Calculated properties

| crystal | space group | case | method | remark | result |
|---|---|---|---|---|---|
| aqueous GeF3-H + F⁻ reaction (Ge–H scission) | - | 3 further explicit waters, etchant at 1 mol/L, associative path | PBE0-D3(BJ)/SMD//B3LYP-D4 | this method missed its lab check; the change with temperature is unreliable; ωB97M-V's barriers for Ge and SiGe are far above those from measured etch rates | log10 of the Eyring rate per bond in s⁻¹ (80 °C, 1 mol/L of etchant) -0.9 |
| amorphous 3:2:1 indium-gallium-zinc oxide | - | Ga atom (neighbours O at 1.87, 1.93, 1.94 and 1.95 Å; H at 1.78 Å; nearest metal Ga at 3.02 Å; 1.78 Å from the defect) at an O vacancy holding two H (charge 0; as two H on metals; the missing O was bonded to 2 In, 1 Ga and 1 Zn; nearest metals Zn at 1.7 Å, Ga at 2.0 Å, In at 2.8 Å, In at 2.8 Å and In at 3.2 Å) | r²SCAN | such values missed their lab check; a learned potential made the glass; includes a lasting rearrangement of the glass | quadrupole coupling C_Q of ⁷¹Ga 20.1 MHz; field-gradient asymmetry η 0.39 |
| wurtzite gallium nitride | - | indium-vacancy pair (In_Ga–V_Ga), charge -1, spin 1, about Cs symmetry | HSE06 | - | net spin on all the Ga atoms -0.03 electrons; net spin on all the In atoms 0.00 electrons; net spin on all the N atoms 2.03 electrons |
| ordered Hf0.5Zr0.5O2 | Pc | scandium-tantalum pair (Sc_Hf–Ta_Hf), an ordered alloy, in its lowest form at each charge | HSE06 | the supercell may bias an open shell's anisotropy; not checked against measurements | change in formation energy at a hydrostatic volume change of -1.5% (charge +1, Fermi level at the valence band top) -61 meV; change in formation energy at a hydrostatic volume change of +1.5% (charge +1, Fermi level at the valence band top) 44 meV; change in formation energy at -2% biaxial strain in the (001) plane (charge +1, Fermi level at the valence band top) -173 meV; change in formation energy at +2% biaxial strain in the (001) plane (charge +1, Fermi level at the valence band top) 64 meV; change in formation energy at -1% strain under uniaxial stress along [100] (charge +1, Fermi level at the valence band top) -15 meV; change in formation energy at +1% strain under uniaxial stress along [100] (charge +1, Fermi level at the valence band top) 2 meV |
| the transition state for diffusion of O into the Al/Co-terminated CoAl(110) surface | - | the most weakly bound atom of an adsorbed layer of 4.4 O atoms/nm² (3 per cell), with the others left on the surface, between its most stable site on the surface and that up to 2.15 Å deep | rev-vdW-DF2 | the saddle leads to a state with another adatom moved | largest displacement of a host atom (in the cell, from all its O atoms together) 0.76 Å; strain energy of the host lattice (in the cell, from all its O atoms together) 1.87 eV |
| Ti diffusion along the coincidence interface of Cu(111) with two sheets of graphene | - | matched at 12:13 surface cells, rotated by 16.1°, graphene strained by -1.5% and -1.5% | RPBE+D4 | the same calculation in r2SCAN missed its lab check; an idealized interface; its electronic state is unsure; its dispersion energy is unsure | activation energy including any defect formation (along [-101]) 1.54 eV; activation energy including any defect formation (along [1-21]) 1.54 eV; activation energy in the easiest direction minus the bulk's -0.86 eV; activation energy in the easiest direction minus the bulk's, plus the segregation energy -1.05 eV |
| alpha-aluminum oxide | R-3c | gallium-silicon pair (Ga_Al–Si_Al), charge -1, atom: Ga with 6 O at 2.10 to 2.58 Å, part of the defect | PBEsol ΔSCF on r2SCAN geometries | such values missed their lab check, which had only other elements | core-level Ga 2p binding-energy shift (relative to Ga on Al's site at charge 0) -2.42 eV |
| an NbOI2-type monolayer of NbOClBr (Cl above, Br below) | - | uniform polarization reversal at fixed lattice | LDA | not checked against measurements | switching barrier 0.71 meV per 8-atom cell |
| the gas-phase addition Mo((CH3)3CN)2(N(CH3)2)2 + CH3OH → Mo((CH3)3CNH)((CH3)3CN)(N(CH3)2)2(CH3O) | - | - | ωB97X-D3(BJ) | - | reaction entropy at 298 K and 1 bar -213.9 J/(mol K); zero-point contribution to the reaction enthalpy 15.2 kJ/mol |
| germanium-I | - | carbon-nitrogen pair (C_Ge–N_Ge), net spin 1 μB at charge 0 and 0 μB at charge -1 | r2SCAN + one-dimensional multiphonon theory with HSE06 coupling | from an extrapolated curve; other routes probably dominate; such values missed their lab check badly, and real capture can be far faster | direct multiphonon capture cross-section at 300 K (hole capture at charge -1) 4.8e-14 cm² |
| diamond cubic silicon | Fd-3m | indium-indium pair (In_Si–In_Si), net spin 0 μB at charge 0 and 1 μB at charge -1 | r²SCAN | such energies were too low in their lab check | vertical emission energy if radiative (electron capture at charge 0) 0.06 eV; vertical photoionization energy (electron release from charge -1) 0.34 eV; vertical emission energy if radiative (hole capture at charge -1) 0.43 eV; vertical photoionization energy (hole release from charge 0) 0.72 eV |
| baddeleyite-type hafnia | - | indium-copper pair (In_Hf–Cu_i), charge -1, spin 1/2, about C1 symmetry, nucleus: Hf with 7 O at 2.04 to 2.28 Å, 4.36 Å from the atom with the most spin | PBEsol on HSE06 geometries | this charge is never the stable one | net spin on the atom (in its Voronoi cell) 0.022 electrons |
| gas-phase dissociation VHEt3 → VEt3 + H | - | - | B2GP-PLYP-D3(BJ)//ωB97X-D3(BJ) | not checked against measurements | bond dissociation energy at 0 K 2.26 eV |
| cubic diamond (carbon) | - | lithium substitutional, charge -2, spin 1/2, about C3v symmetry, nucleus: Li with 7 C at 1.70 to 2.40 Å, part of the defect, 1.86 Å from the atom with the most spin | PBEsol on HSE06 geometries | - | isotropic ⁷Li hyperfine coupling a 36.8 MHz; axial ⁷Li hyperfine coupling b (A∥ = a + 2b) 5.11 MHz; quadrupole coupling eQVzz/h of ⁷Li -0.55 MHz; net spin on the atom (in its Voronoi cell) 0.089 electrons |
| (111) face of bare platinum | - | ordered monolayer of the thiol C12H23F3S (R-SH → RS* + ½ H2, R = 12,12,12-trifluorododecyl), 3.75 molecules per nm², 1 per cell | optB88-vdW on rev-vdW-DF2 geometries | not checked against measurements; noisy by about 0.05 eV | work function of the uncoated surface 5.98 eV |
| transition state of the gas-phase ligand exchange Ti(N(CH3)2)4 + SiH2I2 → Ti(N(CH3)2)3I + SiH2IN(CH3)2 | - | singlet path | ωB97X-D3(BJ) | - | Ti-N distance (breaking bond) 2.20 Å; Ti-N Mayer bond order (breaking bond) 0.43; Si-I distance (breaking bond) 2.67 Å; Si-I Mayer bond order (breaking bond) 0.68; Ti-I distance (forming bond) 2.86 Å; Ti-I Mayer bond order (forming bond) 0.56 |
| HfO2:(Mg,Ta) in the polar Pca2₁ phase, on 3.12% and 6.25% of cation sites respectively | - | stress-free, one quasi-random Hf29Ta2MgO64 cell, uniform polarization reversal with the polar and spacer layers swapping roles | LDA | the same calculation in r2SCAN+rVV10 missed its lab check; real films switch at far lower fields | intrinsic coercive field from the path's steepest slope (forward) 19.2 MV/cm; intrinsic coercive field from the path's steepest slope (backward) 18.8 MV/cm |
| Hf0.5Zr0.5O2/SiO2 on a (001)-oriented silicon substrate | - | Hf atom (bonded to 1 H at 2.00 Å and 6 O at 2.06 to 2.28 Å; bonded to the added H; 4.8 Å into the amorphous Hf0.5Zr0.5O2 from the SiO2/Hf0.5Zr0.5O2 interface nearest the channel's upper face) at interstitial H (charge -1; 4.4 Å into the amorphous Hf0.5Zr0.5O2 from the SiO2/Hf0.5Zr0.5O2 interface nearest the channel's lower face) in a stack | PBEsol ΔSCF on HSE06 geometries | atoms' shifts narrowly missed their lab check; one small model of the interface; includes a wider rearrangement of the stack; without the defect, a final state kept from drawing electrons into an empty level; a final state kept from drawing electrons into an empty level; the frozen core made Hf's shifts 21% too large in test molecules; not converged with the cell's size | core-level Hf 4f binding-energy shift (relative to the same atom without the defect) -0.40 eV; initial-state part of the Hf 4f shift (relative to the same atom without the defect) -0.35 eV |
| hydrolytic Si–C scission aided by NH3(aq) in the Si(OSiH3)2(OH)-CH3 cluster representing a low-k SiCOH dielectric | - | 3 further explicit waters, etchant at 1 mol/L, associative path | PBE0-D3(BJ)/SMD//B3LYP-D4 | this method missed its lab check | Gibbs energy of the reactant complex relative to the separated reactants (25 °C) 12.9 kJ/mol; Gibbs energy of the first transition state relative to the separated reactants (Si-O forms and H transfer, 25 °C) 68.1 kJ/mol; Gibbs energy of the intermediate relative to the separated reactants (adduct, 25 °C) 60.0 kJ/mol; Gibbs energy of the second transition state relative to the separated reactants (Si-C breaks and H transfer, 25 °C) 159.2 kJ/mol; Gibbs energy of the product complex relative to the separated reactants (25 °C) -72.1 kJ/mol |
| capture of a free electron by vapor-phase Mn(NH2)(CO)3 with dissociation to Mn(NH2)(CO)2⁻ + CO | - | - | PBE0-D3(BJ)//ωB97X-D3(BJ) | not checked against measurements; the double hybrid and the other functionals disagree; a ground state's spin is unsure | thermochemical threshold energy at 0 K -0.23 eV |
| ferroelectric o-phase (Pca21) HfO2 (001) layer between two grounded Ti-terminated TiN (111) contacts | - | 8 cation planes thick, rock-salt TiN strained to fit the film, abrupt single-domain model, polarization counted from cubic fluorite, with 1/2 O removed for each outermost cation at its top interface | LDA on r2SCAN+rVV10 geometries | not checked against measurements; electrons in the film probably pin an interface's barrier; such voltages were far off in lab checks, mostly with the wrong sign | built-in voltage (top electron barrier minus bottom, at zero displacement field) -0.28 V |
| Ta(CH3)2(NH3)Cl2* → Ta(CH3)(NH3)Cl2* + CH3* on TaN(10-11) (ε phase, N-term.) | - | - | rev-vdW-DF2 | this method puts whole depositions too far uphill | reaction energy (each species adsorbed separately) -0.89 eV |
| amorphous 2:1:3 indium-gallium-zinc oxide | - | Zn atom (bonded to 4 O at 1.90 to 2.10 Å), defect-free, quenched sample 3 | r2SCAN with semicore states | such values missed their lab check; a learned potential made the glass | quadrupole coupling C_Q of ⁶⁷Zn 31.8 MHz |
| surface reaction HCHO_ads → HCO_ads + H_ads on Mo(110) with 10.7 × 10¹⁴ cm⁻² of preadsorbed O | - | 1.12 nm² cell | rev-vdW-DF2 | not checked against measurements; the layer rearranges into a lower form than its reference; the layer has a lower arrangement that the search missed | reaction energy (each species adsorbed separately) -0.15 eV |